DFT results

harmonic transition-state theory on optB88-vdW//rev-vdW-DF2 gives the reaction Rh(cyclo[CH2CH2CHCHCH2CHCHCH])(Cp)* → Rh(Cp)* + cyclo[CH2CH2CHCHCH2CHCHCH]* on Rh(211) (remark: the same calculation in rev-vdW-DF2 missed its lab check on barriers; an adsorbate's ring lies on the surface, and has nearly left its metal) a log10 of the forward rate constant in s⁻¹ at 200 °C of 11.3, a log10 of the forward rate constant in s⁻¹ at 300 °C of 11.7, a log10 of the forward rate constant in s⁻¹ at 400 °C of 11.9 and a log10 of the reverse rate constant in s⁻¹ at 300 °C, per site at unit coverages of 4.9.
harmonic transition-state theory on r2SCAN+rVV10//rev-vdW-DF2 predicts that the bond-breaking step Ir(CH2CHCH2)(CO)3* → Ir(CH2CHCH)(CO)3* + hydrogen adatom on iridium (211) with a preadsorbed CO density of 7.7 nm⁻² (1.82 nm² cell) (remark: the same calculation in rev-vdW-DF2 missed its lab check on clean surfaces' barriers; an adsorbed state may be short-lived; it may split as it lands; only an estimate, as no saddle converged; may be too fast, as any rise to the separated fragments isn't counted) has a log10 of the forward rate constant in s⁻¹ at 200 °C of 2.1, a log10 of the forward rate constant in s⁻¹ at 300 °C of 4.1 and a log10 of the forward rate constant in s⁻¹ at 400 °C of 5.6.
harmonic transition-state theory on optB88-vdW//rev-vdW-DF2 gives the reaction Ru(CH3)Cp(CO)2* → RuCp(CO)2* + CH3* on Ru(0001) precovered with 10.1 O per nm² (1.59 nm² cell) (remark: the same calculation in rev-vdW-DF2 missed its lab check on clean surfaces' barriers; may be too fast, as any rise to the separated fragments isn't counted) a log10 of the forward rate constant in s⁻¹ at 200 °C of 4.9, a log10 of the forward rate constant in s⁻¹ at 300 °C of 6.6 and a log10 of the forward rate constant in s⁻¹ at 400 °C of 7.8.
harmonic transition-state theory on r2SCAN+rVV10//rev-vdW-DF2 predicts that the reaction Mo(EtCp)* + O* → Mo* + cyclo[C(CH2CH3)(O)CHCHCHCH]* on Mo(110) (remark: the same calculation in rev-vdW-DF2 missed its lab check on barriers; an adsorbate's ring lies on the surface, and has nearly left its metal; a lower path, on which other bonds change too, may exist) has a log10 k_fwd (s⁻¹ per site, unit coverages) at 200 °C of -17.4, a log10 k_fwd (s⁻¹ per site, unit coverages) at 300 °C of -12.0 and a log10 k_fwd (s⁻¹ per site, unit coverages) at 400 °C of -8.2.
harmonic transition-state theory on optB88-vdW//rev-vdW-DF2 gives the surface reaction CH2CCHC(CH2)O_ads → CH2C(O)CHCCH_ads + H_ads on RuAl(110), Al/Ru termination (remark: the same calculation in rev-vdW-DF2 missed its lab check on barriers) a log10 of the forward rate constant in s⁻¹ at 200 °C of 11.4, a log10 of the forward rate constant in s⁻¹ at 300 °C of 11.8, a log10 of the forward rate constant in s⁻¹ at 400 °C of 12.0 and a log10 of the reverse rate constant in s⁻¹ at 300 °C, per site at unit coverages of 8.0.
harmonic transition-state theory on r2SCAN+rVV10//rev-vdW-DF2 gives the reaction Si3H8* + I* → SiH3SiH2SiH2* + HI* on Sc/Si-terminated ScSi(010) (axes c < a < b) (remark: the same calculation in rev-vdW-DF2 missed its lab check on barriers; the path's real top is probably higher; only an estimate, as no saddle converged) a log10 k_fwd (s⁻¹ per site, unit coverages) at 200 °C of -15.9, a log10 k_fwd (s⁻¹ per site, unit coverages) at 300 °C of -10.7 and a log10 k_fwd (s⁻¹ per site, unit coverages) at 400 °C of -7.1.